DFT results

C15 LuIr2(110)/orthorhombic MgSiN2(010) interface / r2SCAN+rVV10 with HSE06 band edges (remark: this method failed a lab check: a barrier's change between two metals on one substrate) / Φ_Bn 2.84 eV / Φ_Bp 2.74 eV
InAs–MgSe heterointerface, pseudomorphic on InAs0.625P0.375(110) / HSE06 with spin–orbit coupling / ΔE_v (InAs relative to MgSe) 1.86 eV / computed band gap E_g of InAs 0.347 eV / computed band gap E_g of MgSe 3.39 eV
cubic ScB12(111) deposited on oP10-CrB4(001) / r2SCAN+rVV10 / work of separation 4.79 J m⁻² / shortest nearest-neighbor distance across the interface 1.73 Å / contact potential difference 1.01 eV
rhombohedral CuGaO2(11-20) deposited on orthorhombic SiS2(110) / r2SCAN+rVV10 / work of separation 0.371 J m⁻² / shortest nearest-neighbor distance across the interface 2.54 Å / interface dipole Δ 0.683 eV
cubic InSb(110) covered by cubic RuSi(110) / r2SCAN+rVV10 with HSE06 band edges / ΔE_v (RuSi relative to InSb) 0.316 eV / ΔE_c (RuSi relative to InSb) 0.924 eV
B1 zirconium nitride / r2SCAN meta-GGA / ΔE_f -1.94 eV/atom; vs observed: formation enthalpy -355.6 kJ/mol
Ibam SiSe2(010) on F-43m InP(100) / r2SCAN+rVV10 / shortest nearest-neighbor distance across the interface 3.15 Å
trigonal SrSb2O6(10-11) covered by monoclinic Nb2O5(100) / r2SCAN+rVV10 with HSE06 band edges / ΔE_v (Nb2O5 relative to SrSb2O6) 0.432 eV / ΔE_c (Nb2O5 relative to SrSb2O6) -0.316 eV